crystal & case & method & result \\
\hline
gaseous FeCpMe(CO)2 & name: dicarbonyl(cyclopentadienyl)(methyl)iron & ωB97X-D3(BJ) & Hirshfeld partial charge on iron 0.04 e; sum of Hirshfeld atomic charges over the C5H5 ligand 0.09 e; net Hirshfeld charge on the Me ligand -0.14 e; Hirshfeld group charge per coordinated carbonyl 0.00 e \\
gaseous Fe(acac)3⁻ & quintet, anion of: tris(acetylacetonato)iron & ωB97X-D3(BJ) & Hirshfeld partial charge on iron 0.39 e; least positive Hirshfeld charge on one acetylacetonato ligand -0.47 e; most positive Hirshfeld charge on one acetylacetonato ligand -0.46 e; Hirshfeld ρ$_{s}$(Fe) 3.68; lowest Hirshfeld spin population on one acetylacetonato ligand 0.10; highest Hirshfeld spin population on one acetylacetonato ligand 0.11 \\